1. Hf1 S4 Sn1 (P-4m2, No. 115), at 1.5 GPa: r2SCAN+rVV10 DOS within ~0.2 eV of E_F 0.062 states/eV per atom
2. TePF (P-6m2): rev-vdW-DF2 DOS within ~0.2 eV of E_F 0.417 states/eV per atom
3. Al2 Se2 Te1 (R3m, No. 160): optB88-vdW DOS within ~0.2 eV of E_F 0.197 states/eV per atom
4. Al1 B3 Cr1 (Cm, No. 8): DFT (PBE) (remark: doubtful) DOS within ~0.2 eV of E_F 0.164 states/eV per atom
5. C1 Mo1 N1 Ru1 (P-6m2, No. 187): PW91 DOS within ~0.2 eV of E_F 0.693 states/eV per atom
6. Bi1 O4 Sb1 (P-4m2, No. 115): revTPSS DOS within ~0.2 eV of E_F 0.245 states/eV per atom
7. Hf1 O6 Ru1 Sn2 (C2/m, No. 12): DFT (PBEsol) DOS within ~0.2 eV of E_F 0.393 states/eV per atom, spin polarization around the Fermi energy -61.18 %, maximum local spin moment 1.236 μ_B
8. ordered Ta0.5Nb0.5C (P-6m2, No. 187): DFT (PBE) DOS within ~0.2 eV of E_F 0.460 states/eV per atom, mean Fermi velocity ⟨v_F⟩ 5.775 10⁵ m/s
9. Ge3 Si4 (C2/m, No. 12): SCAN DOS within ~0.2 eV of E_F 0.326 states/eV per atom
10. AgInCuSn (Pm): DFT (PBEsol) DOS within ~0.2 eV of E_F 0.349 states/eV per atom
11. Ni3Sn (Fm-3m): SCAN DOS within ~0.2 eV of E_F 0.672 states/eV per atom, mean Fermi velocity ⟨v_F⟩ 4.887 10⁵ m/s
12. Ge1 Si1 Ti1 (C2/c, No. 15): DFT (PBE) DOS within ~0.2 eV of E_F 0.376 states/eV per atom